Simulation summary

Cm6TeO12 (R-3) was studied in DFT (r2SCAN), where its zz component of the Te electric-field-gradient tensor in its principal axis system equals 2.89 ×10²¹ V/m² and its (V<sub>xx</sub> − V<sub>yy</sub>)/V<sub>zz</sub> at the Te site equals 0.02.

Within r²SCAN+rVV10, YMnInTe<sub>3</sub> (Cmcm, No. 63) is found to have a zz component of the Y electric-field-gradient tensor in its principal axis system of 2.39 ×10²¹ V/m², a (V<sub>xx</sub> − V<sub>yy</sub>)/V<sub>zz</sub> at the Y site of 0.14, a zz component of the Mn electric-field-gradient tensor in its principal axis system of -1.85 ×10²¹ V/m², a (V<sub>xx</sub> − V<sub>yy</sub>)/V<sub>zz</sub> at the Mn site of 0.35, an absolute value of eQV_zz/h at the manganese nucleus of 14.8 MHz and a highest Mn NQR frequency of 4.33 MHz.

LaZnSn<sub>2</sub> (P4/nmm, No. 129) was studied in DFT (r2SCAN), where its zz component of the La electric-field-gradient tensor in its principal axis system equals 2.80 ×10²¹ V/m², its (V<sub>xx</sub> − V<sub>yy</sub>)/V<sub>zz</sub> at the La site equals 0.00, its absolute value of eQV_zz/h at the lanthanum nucleus equals 13.9 MHz, its highest La NQR frequency equals 2.98 MHz, its zz component of the Zn electric-field-gradient tensor in its principal axis system equals -1.70 ×10²¹ V/m² and its (V<sub>xx</sub> − V<sub>yy</sub>)/V<sub>zz</sub> at the Zn site equals 0.00.

La<sub>2</sub>Al<sub>3</sub>Si<sub>2</sub> (C2/m, No. 12) was studied in DFT (r2SCAN), where its zz component of the La electric-field-gradient tensor in its principal axis system equals 4.36 ×10²¹ V/m², its (V<sub>xx</sub> − V<sub>yy</sub>)/V<sub>zz</sub> at the La site equals 0.40, its absolute value of eQV_zz/h at the lanthanum nucleus equals 21.7 MHz, its highest La NQR frequency equals 4.57 MHz, its zz component of the Si electric-field-gradient tensor in its principal axis system equals 2.54 ×10²¹ V/m² and its (V<sub>xx</sub> − V<sub>yy</sub>)/V<sub>zz</sub> at the Si site equals 0.66.

EuCoTeO<sub>6</sub> (P-31c, No. 163) was studied in r²SCAN+U, where its zz component of the O electric-field-gradient tensor in its principal axis system equals -10.1 ×10²¹ V/m², its (V<sub>xx</sub> − V<sub>yy</sub>)/V<sub>zz</sub> at the O site equals 0.85, its absolute value of eQV_zz/h at the oxygen nucleus equals 6.24 MHz and its highest O NQR frequency equals 1.69 MHz.

Sr<sub>3</sub>Rh<sub>4</sub>Zn<sub>4</sub> (I-43m, No. 217) was studied in DFT (r2SCAN), where its zz component of the Zn electric-field-gradient tensor in its principal axis system equals -7.86 ×10²¹ V/m², its (V<sub>xx</sub> − V<sub>yy</sub>)/V<sub>zz</sub> at the Zn site equals 0.00, its absolute value of eQV_zz/h at the zinc nucleus equals 23.2 MHz and its highest Zn NQR frequency equals 6.96 MHz.

Within r²SCAN+U, Cs<sub>2</sub>TlNiOF<sub>5</sub> (I4mm, No. 107) is found to have a zz component of the Ni electric-field-gradient tensor in its principal axis system of 5.36 ×10²¹ V/m², a (V<sub>xx</sub> − V<sub>yy</sub>)/V<sub>zz</sub> at the Ni site of 0.00, an absolute value of eQV_zz/h at the nickel nucleus of 21.0 MHz, a highest Ni NQR frequency of 10.5 MHz, a zz component of the O electric-field-gradient tensor in its principal axis system of 21.1 ×10²¹ V/m² and a (V<sub>xx</sub> − V<sub>yy</sub>)/V<sub>zz</sub> at the O site of 0.00.

Within DFT (r2SCAN), V<sub>2</sub>O<sub>2</sub>(CN<sub>2</sub>) (P-3m1, No. 164) is found to have a zz component of the O electric-field-gradient tensor in its principal axis system of -1.51 ×10²¹ V/m², a (V<sub>xx</sub> − V<sub>yy</sub>)/V<sub>zz</sub> at the O site of 0.00, an absolute value of eQV_zz/h at the oxygen nucleus of 0.936 MHz, a highest O NQR frequency of 0.281 MHz, a zz component of the N electric-field-gradient tensor in its principal axis system of 1.72 ×10²¹ V/m² and a (V<sub>xx</sub> − V<sub>yy</sub>)/V<sub>zz</sub> at the N site of 0.00.

Within DFT (r2SCAN), ScRhPdGa (I-4m2, No. 119) is found to have a zz component of the Sc electric-field-gradient tensor in its principal axis system of -0.69 ×10²¹ V/m², a (V<sub>xx</sub> − V<sub>yy</sub>)/V<sub>zz</sub> at the Sc site of 0.00, an absolute value of eQV_zz/h at the scandium nucleus of 3.67 MHz, a highest Sc NQR frequency of 0.786 MHz, a zz component of the Rh electric-field-gradient tensor in its principal axis system of 2.38 ×10²¹ V/m² and a (V<sub>xx</sub> − V<sub>yy</sub>)/V<sub>zz</sub> at the Rh site of 0.00.

Within DFT (r2SCAN), Zr<sub>2</sub>NiPdAg<sub>2</sub>In<sub>2</sub> (P-4m2, No. 115) is found to have a zz component of the Zr electric-field-gradient tensor in its principal axis system of -0.74 ×10²¹ V/m², a (V<sub>xx</sub> − V<sub>yy</sub>)/V<sub>zz</sub> at the Zr site of 0.36, an absolute value of eQV_zz/h at the zirconium nucleus of 3.17 MHz, a highest Zr NQR frequency of 0.928 MHz, a zz component of the Ni electric-field-gradient tensor in its principal axis system of 0.08 ×10²¹ V/m² and a (V<sub>xx</sub> − V<sub>yy</sub>)/V<sub>zz</sub> at the Ni site of 0.00.

Within DFT (r2SCAN), Ca2PtCu3Ga4 (P-4m2) is found to have a zz component of the Ca electric-field-gradient tensor in its principal axis system of 0.53 ×10²¹ V/m², a (V<sub>xx</sub> − V<sub>yy</sub>)/V<sub>zz</sub> at the Ca site of 0.39, an absolute value of eQV_zz/h at the calcium nucleus of 0.520 MHz and a highest Ca NQR frequency of 0.110 MHz.

Within DFT (r2SCAN), Cr2(CN2)3 (R-3c) is found to have a zz component of the Cr electric-field-gradient tensor in its principal axis system of 0.23 ×10²¹ V/m², a (V<sub>xx</sub> − V<sub>yy</sub>)/V<sub>zz</sub> at the Cr site of 0.00, an absolute value of eQV_zz/h at the chromium nucleus of 0.828 MHz, a highest Cr NQR frequency of 0.414 MHz, a zz component of the C electric-field-gradient tensor in its principal axis system of -3.84 ×10²¹ V/m² and a (V<sub>xx</sub> − V<sub>yy</sub>)/V<sub>zz</sub> at the C site of 0.28.